Calculations on CaPt2AlGe in P4/nmm, #129 with DFT (r2SCAN) yield a magnitude of CQ(Al) of 2.87 MHz, a highest ν_NQR(Al) of 0.862 MHz, an electric field gradient (EFG) Vzz at germanium nuclei of -3.88 ×10²¹ V/m², a Ge quadrupolar asymmetry parameter ηQ of 0.00, a magnitude of CQ(Ge) of 18.4 MHz and a highest ν_NQR(Ge) of 3.06 MHz. With r2SCAN+U, we obtain for Ni4B2S6O25 in P-3 a magnitude of CQ(S) of 3.82 MHz and a highest ν_NQR(S) of 2.06 MHz. With r2SCAN+U, we obtain for CuMn2O6 in P-31m, #162 a magnitude of CQ(Mn) of 5.14 MHz, a highest ν_NQR(Mn) of 1.42 MHz, an electric field gradient (EFG) Vzz at oxygen nuclei of -7.30 ×10²¹ V/m², an O quadrupolar asymmetry parameter ηQ of 0.42, a magnitude of CQ(O) of 4.52 MHz and a highest ν_NQR(O) of 1.31 MHz. Calculations on SnC5ONH4SCl in P-1, #2 with r2SCAN+rVV10 yield a magnitude of CQ(S) of 31.5 MHz, a highest ν_NQR(S) of 15.8 MHz, an electric field gradient (EFG) Vzz at chlorine nuclei of 8.75 ×10²¹ V/m², a Cl quadrupolar asymmetry parameter ηQ of 0.70, a magnitude of CQ(Cl) of 17.3 MHz and a highest ν_NQR(Cl) of 9.32 MHz. With r2SCAN+rVV10, we obtain for CsKSiSe2S in C2/m, #12 a magnitude of CQ(S) of 20.4 MHz and a highest ν_NQR(S) of 10.7 MHz. With DFT (r2SCAN), we obtain for Bi3AlMo2O12 in C2/c, #15 a magnitude of CQ(Mo) of 3.41 MHz and a highest ν_NQR(Mo) of 1.01 MHz. Calculations on Sc4Sb2AsS in P2/m, #10 with DFT (r2SCAN) yield a magnitude of CQ(S) of 1.90 MHz and a highest ν_NQR(S) of 1.07 MHz. With DFT (r2SCAN), we obtain for HfCo4B4 in P42/n a magnitude of CQ(Co) of 25.8 MHz, a highest ν_NQR(Co) of 5.40 MHz, an electric field gradient (EFG) Vzz at boron nuclei of -0.81 ×10²¹ V/m², a B quadrupolar asymmetry parameter ηQ of 0.81, a magnitude of CQ(B) of 0.798 MHz and a highest ν_NQR(B) of 0.441 MHz.